Simulation summary

W(001)/Hf0.5Zr0.5O2 (orthorhombic)/W(001) + 6.0 O/nm², W vacancy (in the electrode's outer plane that the polarization points towards; nearest its centre are O at 1.4 Å, W at 2.2 Å and O at 2.3 Å) in a stack; PBEsol on r²SCAN geometries (remark: atoms' shifts narrowly missed their lab check; one small model of the interface; the stack has a lower, rebuilt form; includes a wider rearrangement of the stack; atoms move off their sites); defect-induced initial-state ΔE_B(Zr 3d) for one atom at a distance of 2.9 Å from the defect center 0.85 eV; defect-induced initial-state ΔE_B(O 1s) for one atom at a distance of 2.9 Å from the defect center 0.03 eV; defect-induced W 4f BE shift without final-state effects (one atom 3.1 Å from the defect center, lower signed value of the 2 site types there) -0.04 eV; initial-state W 4f core-level shift (CLS) in binding energy due to the defect for a single atom at 3.1 Å from its centre (higher in value of 2 inequivalent sites there) 0.16 eV; defect-induced initial-state ΔE_B(W 4f) for one atom at a distance of 3.4 Å from the defect center -0.34 eV; defect-induced initial-state ΔE_B(O 1s) for one atom at a distance of 3.5 Å from the defect center 0.39 eV